Simulation summary

| Formula | Symmetry | Theory | N(E_F) [per eV per atom] |
|---|---|---|---|
| Pd₁₄AuAl | Amm2 | r²SCAN | 1.15 |